{"formula": "tetragonal RuMn4Nb5", "sg": "P4/mmm, #123", "case": "Ni atom occupying a Ru lattice site, on 1 of 4 sublattice sites", "xc": "DFT-r2SCAN", "lattice parameter a [angstrom]": 3.063, "unit-cell parameter c [angstrom]": 15.41, "avg. dopant–NN distance (14 neighbors) [angstrom]": 2.865, "relative change in mean atomic volume [%]": -0.399}
{"formula": "VNi2Al", "sg": "Fm-3m", "case": "Fe substituting for Ni, 1 in 16", "xc": "DFT-r2SCAN", "remark": "doubtful", "lattice parameter a [angstrom]": 5.758, "avg. dopant–NN distance (8 neighbors) [angstrom]": 2.498, "relative change in mean atomic volume [%]": 0.509}
{"formula": "hexagonal Sc5Ge3", "sg": "P6_3/mcm, #193", "case": "Al atom occupying a Ge lattice site, on 1 of 12 sublattice sites", "xc": "DFT-r2SCAN", "lattice parameter a [angstrom]": 7.954, "unit-cell parameter c [angstrom]": 5.917, "avg. dopant–NN distance (11 neighbors) [angstrom]": 3.004, "relative change in mean atomic volume [%]": 0.761}
{"formula": "permingeatite (Cu3SbSe4)", "case": "Na atom occupying a Cu lattice site (site 2 of 2), on 1 of 12 sublattice sites", "xc": "DFT-r2SCAN", "lattice parameter a [angstrom]": 5.692, "unit-cell parameter c [angstrom]": 11.47, "avg. dopant–NN distance (4 neighbors) [angstrom]": 2.705, "relative change in mean atomic volume [%]": 2.560}